Calculated properties

r²SCAN+rVV10 run on Pca2_1 HfO2 (001) slab in vacuum (6 cation layers), polar axis c, with 1 × (O replaced by 2 Cl) on each face per 26 Å² cell, faces named by its polarization as cut (remark: not checked against measurements; the film left that phase as it relaxed, and what it became depends on the search) finished: average bond length of 4-fold coordinated O at the positive polar surface = 2.19 Å, average Bader charge on O atoms bonded to 4 cations at the positively polarized surface = -1.36 e